DFT results

magnesium yttrium oxide MgY3O (space group No. 221), cell parameters taken from MgLa3O by DFT (r2SCAN) → electronic density of states near the Fermi level (within about 0.2 eV) 0.597 states/eV per atom
intermetallic FeNiCu2 (space group No. 119) by DFT (PBEsol) → electronic density of states near the Fermi level (within about 0.2 eV) 0.826 states/eV per atom, mean magnitude of the group velocity on the Fermi surface 2.803 10⁵ m/s, spin polarisation of the electronic states near the Fermi level -62.07 %, isotropic shear modulus μ (Hill approximation) 72.35 GPa, Young's modulus E in the Hill approximation 192.4 GPa, C11 237.2 GPa
WZrSiGe (space group No. 25) by v2-sregTM → electronic density of states near the Fermi level (within about 0.2 eV) 0.418 states/eV per atom
platinum cobalt oxide PtCoO2 (space group No. 166) by DFT (r2SCAN) → electronic density of states near the Fermi level (within about 0.2 eV) 0.118 states/eV per atom, orientationally averaged unscreened plasma frequency 4.829 eV, basal-plane Drude plasma energy ħω_p 5.914 eV, orientationally averaged ρλ figure of merit 22.25 10⁻¹⁶ Ω m², ab-plane ρ × λ 14.84 10⁻¹⁶ Ω m²
intermetallic Co5Ni (space group No. 123) by r2SCAN+rVV10 → electronic density of states near the Fermi level (within about 0.2 eV) 0.758 states/eV per atom, spin polarisation of the electronic states near the Fermi level -65.22 %, maximum local spin moment 1.953 μB
intermetallic CaPtGa6 (space group No. 123) by hybrid DFT (HSE06) → electronic density of states near the Fermi level (within about 0.2 eV) 0.242 states/eV per atom
CdPdAu6 (space group I4/mmm) by DFT (r2SCAN) (remark: doubtful) → electronic density of states near the Fermi level (within about 0.2 eV) 0.291 states/eV per atom
scandium tin selenide Sc2SnSe (space group No. 166), cell parameters taken from Sc2GeSe by DFT (LDA) → electronic density of states near the Fermi level (within about 0.2 eV) 0.430 states/eV per atom, mean magnitude of the group velocity on the Fermi surface 3.757 10⁵ m/s
intermetallic Ir2CdGa (space group No. 123) by DFT (PBEsol) → electronic density of states near the Fermi level (within about 0.2 eV) 0.318 states/eV per atom, mean magnitude of the group velocity on the Fermi surface 7.472 10⁵ m/s, isotropic shear modulus μ (Hill approximation) 74.45 GPa, Young's modulus E in the Hill approximation 199.7 GPa, C11 307.7 GPa, C12 149.3 GPa
LuGeBi (space group No. 63) by PBEsol+SOC → electronic density of states near the Fermi level (within about 0.2 eV) 0.361 states/eV per atom
intermetallic La3Zn2Al (space group No. 123) by SG4 → electronic density of states near the Fermi level (within about 0.2 eV) 0.999 states/eV per atom
intermetallic CaMgAu2Ga (space group No. 119) by DFT (r2SCAN) → electronic density of states near the Fermi level (within about 0.2 eV) 0.456 states/eV per atom, orientationally averaged unscreened plasma frequency 5.886 eV, basal-plane Drude plasma energy ħω_p 6.002 eV, Drude plasma energy ħω_p along the c axis 5.647 eV, orientationally averaged ρλ figure of merit 11.62 10⁻¹⁶ Ω m², ab-plane ρ × λ 10.76 10⁻¹⁶ Ω m²